Computed values

acetylacetone (enol) adsorbed on Si(111), with one H on each top Si atom, coverage 0.87 per nm², intact by RPA+rSE@PBEsol//r2SCAN+rVV10 (remark: not checked against measurements; at best metastable, as a reacted form is lower in r2SCAN+rVV10) => adsorption energy (negative if bound) -0.35 eV
disilazane adsorbed on α-cristobalite SiO2(101) with 4.9 single silanols per nm², intact molecule, surface coverage 0.61 nm^-2 by RPBE-D3//r2SCAN+rVV10 (remark: the same calculation in r2SCAN+rVV10 missed its lab check) => adsorption energy (negative if bound) -0.60 eV
atomic S adsorbed on hydroxylated α-Al2O3(0001), with 15.3 bridging OH per nm², adsorbate loading of 0.73 per nm² by HSE06-D3//r2SCAN+rVV10 (remark: not checked against measurements) => adsorption energy (negative if bound) -1.60 eV
adsorbed BCl3 on fluorinated monoclinic-phase HfO2(001) with a bridging F density of 7.6 nm⁻², intact molecule, surface coverage 0.95 nm^-2 by rev-vdW-DF2//r2SCAN+rVV10 (remark: not checked against measurements; partly dissociated, with a bond stretched by over 18%; one of several forms of this termination; the surface is metastable, as it has a lower form) => adsorption energy (negative if bound) -1.17 eV